Calculated properties

Crystal  Space group  Method  Remark  Electron effective mass m* [m0]
K₂MnI₅  I4mm  r2SCAN+rVV10  -  0.80
Cd8Mg2SeSTe8  P1  r²SCAN  -  0.12
MgCd₃HgTe₅  Cm  GGA-PBEsol  -  0.06
CaMg₂AsP  Cmmm  DFT-LDA  doubtful: the gap is so narrow that the bands may be inverted  0.33
ZnAlGaSeTe₃  P1  GGA-PBEsol  -  0.38
Sr₄BiTe₂Br  I4/mmm  r2SCAN+D3(BJ)-ATM  doubtful  0.37
CsRb3Tl2Cl10  Pmm2  TASK  -  1.01
BaLuAuTe₃  Cmcm  r²SCAN  -  0.61
W2MoS4Te2  Cm  r2SCAN+D3(BJ)  -  0.66
In₂Ga₄Te₃S₃  Cm  vdW-DF-cx  -  0.25
NbOBr₂  P-1  TM  -  0.84
RbNaCdSe₂  Cccm  GGA-PBEsol  -  0.19
MgAl₂Se₄  I-42m  AM05  -  0.18
Bi₂As₂Se₃O₄  Amm2  SCAN+rVV10  doubtful: the gap is so narrow that the bands may be inverted  0.35
Rb₃K₂CuP₂  R-3m  HISS  -  0.25
Lu2S2Te  Immm  HSE  -  0.33
CoCl₃  C2/m  HISS  doubtful  2.04
TeAsCl  P3m1  DFT-LDA  -  0.18
Pb₂Cd₆Se₄TeS₃  Fmm2  GGA-PBEsol  -  0.21
Li₃AlGa₂O₆  C2/m  r²SCAN  -  0.47
Na₂ZrCl₆  R-3  r2SCAN+D3(BJ)-ATM  doubtful  3.50
ordered MgAs₀.₅P₃.₅  P1  r²SCAN  -  0.42
BaAuBiSe₃  P2₁/m  WC  -  0.26
NaLiCaMgBr6  R3  GGA-PBEsol  -  0.32